Calculated properties

surface reaction Mo((CH3)3CN)2(N(CH3)2)2* -> Mo((CH3)3CN)2(CH3NCH2)(N(CH3)2)* + H* on CO/Mo(110) at 9.1 CO per nm², 1.75 nm² surface supercell; harmonic transition-state theory on rev-vdW-DF2 (remark: this method missed its lab check on clean surfaces' barriers; any barrier to entering the layer is left out; may be too fast, as any rise to the separated fragments isn't counted); log10 of the probability of reaction per impinging gas molecule at 300 °C, provided the layer does not block it -1.5
reaction Ru(C2H5)Cp(CO)2* → Ru(CH3CH)Cp(CO)2* + H* on Ru(10-15) precovered with 8.9 O per nm², 1.69 nm² surface supercell; harmonic transition-state theory on rev-vdW-DF2 (remark: this method missed its lab check on clean surfaces' barriers; the layer has a lower arrangement that the search missed; the layer rearranges into a higher form than its reference, and a lower one may exist; the search may have missed a lower arrangement of the layer; any barrier to entering the layer is left out; may be too fast, as any rise to the separated fragments isn't counted); log10 of the probability of reaction per impinging gas molecule at 300 °C, provided the layer does not block it 0.0